Simulation summary

Sc2TiMnSi2 (001) (P-4m2), film thickness 7.0 Å
functional: MS0
remark: doubtful
electron work function: 2.7 eV

Ni3Cu (100) (Imm2), film thickness 4.9 Å
functional: r2SCAN meta-GGA
electron work function: 4.3 eV

ZrWSi, slab model of the (001) surface, around 8 Å in thickness, indices relative to the ordered structure's axes
functional: DFT-LDA
electron work function: 4.4 eV

RuBiAs (010) (P21/c), film thickness 9.7 Å
functional: HSE06 hybrid DFT
electron work function: 4.5 eV

Au2AgZn4 (R-3m), (0001) surface, 13.8 Å film
functional: GAM
electron work function: 4.0 eV

Ta2WMoC4 (11-20) (P3m1), film thickness 5.9 Å
functional: optB88-vdW
electron work function: 4.5 eV

Ti3RhZn2 (110) (P4mm), film thickness 4.4 Å
functional: DFT (PBEsol)
electron work function: 4.4 eV

Ta3Nb8 (001) (C2/m), film thickness 6.2 Å
functional: rev-vdW-DF2
electron work function: 4.1 eV